Simulation summary

Compound & Case & Theory & Remark & 0 K thermochemical threshold energy [eV] \\
\hline
gas-phase dissociative ionization e⁻ + Ir(OMe)3 → Ir(OMe)2⁺ + OCH3 + 2 e⁻ & - & ωB97M-V//ωB97X-D3(BJ) & not checked against measurements & 10.14 \\
gas-phase electron-impact dissociative ionization ZrF4(AsH3) + e⁻ → AsH3⁺ + ZrF4 + 2e⁻ & - & PBE0-D3(BJ)//ωB97X-D3(BJ) & not checked against measurements & 9.98 \\
gas-phase dissociative ionization e⁻ + AlMe(NHtBu) → Al(NHtBu)⁺ + CH3 + 2 e⁻ & - & CCSD(T)//ωB97X-D3(BJ) & not checked against measurements & 9.53 \\
MoO⁺ formation from gas-phase MoOF (e⁻ + MoOF → MoO⁺ + F + 2e⁻) & - & CCSD(T)//ωB97X-D3(BJ) & not checked against measurements; some of this molecule's thresholds have a large triples correction; a ground state's spin is unsure & 13.47 \\
gas-phase dissociative ionization e⁻ + SeH(SiMe3) → SeH + SiMe3⁺ + 2 e⁻ & - & ωB97M-V//ωB97X-D3(BJ) & not checked against measurements & 9.60 \\
gas-phase EI fragmentation pathway CHF2CF2CH2F + e⁻ → [CHF2CF2]⁺ + CH2F + 2e⁻ & parent molecule: 1,1,2,2,3-pentafluoropropane & CCSD(T)//ωB97X-D3(BJ) & - & 12.98 \\
the gas-phase dissociative ionization e⁻ + MeN=CH2 → H2CN⁺ (rearranged) + CH3 + 2 e⁻ & parent molecule: N-methylmethanimine & PBE0-D3(BJ)//ωB97X-D3(BJ) & - & 10.60 \\
dissociative electron attachment to gas-phase SiI2 yielding I⁻ and SiI & - & CCSD(T)//ωB97X-D3(BJ) & not checked against measurements & -0.19 \\
gas-phase dissociative ionization e⁻ + RuMeF2 → RuF2⁺ + CH3 + 2 e⁻ & - & PBE0-D3(BJ)//ωB97X-D3(BJ) & not checked against measurements & 12.32 \\
gas-phase dissociative ionization e⁻ + GeCl3(OtBu) → GeCl3⁺ + OtBu + 2 e⁻ & - & ωB97M-V//ωB97X-D3(BJ) & not checked against measurements & 12.16 \\
the gas-phase dissociative electron attachment e⁻ + CH2FCH2 → CH2FCH⁻ (as loosely held pieces) + H & parent molecule: 2-fluoroethyl radical & ωB97M-V//ωB97X-D3(BJ) & not checked against measurements & 2.62 \\
gas-phase ion-pair formation e⁻ + CH2=CMeCOOMe → CH3OC(O)CCH2⁺ (rearranged) + CH3⁻ + e⁻ & parent molecule: methyl methacrylate & PBE0-D3(BJ)//ωB97X-D3(BJ) & not checked against measurements & 12.40 \\